DFT results

orthorhombic Sc$_{3}$InBi$_{2}$O$_{4}$ (Amm2, No. 38)
functional: SevenNet-0 (machine-learned potential)
remark: doubtful: the cell and its end members may not have kept one structure
mixing energy relative to Sc$_{2}$BiO$_{2}$ and In$_{2}$BiO$_{2}$ in the I4/mmm structure: -41.83 meV atom⁻¹